Cd2Zn2SSe3 in Amm2; PBEsol; hole mass (harmonic mean over directions) 0.198 m_e; shear modulus (Hill average) 21.48 GPa; Young's modulus (Hill average) 57.62 GPa; Poisson's ratio (Hill average) 0.341; longitudinal speed of sound in a polycrystal 4.080 km/s
WRuAl2 in I4/mmm; MACE-MPA-0 (machine-learned potential); volume 14.6 Å³ per atom
NaKSe in R3̄m, No. 166; PBEsol; energy of formation -0.65 eV per atom
Ca₂AuO₂Br in R3̄m, No. 166; HSEsol; computed band gap 4.04 eV
W₂P₃ in P6̄m2, No. 187; optPBE-vdW; volume 16.1 Å³ per atom
GeZr3O8 in I-42m; r2SCANh; computed smallest direct gap 5.675 eV
Ga₂TeSSe in Cc, No. 9; PBEsol; computed band gap 1.57 eV
SrTa2S5O in Cm, +2% uniaxial strain along [001], other dimensions held; PBEsol (remark: doubtful); mean electronic relative permittivity 8.447; long-wavelength refractive index (mean over directions) 2.906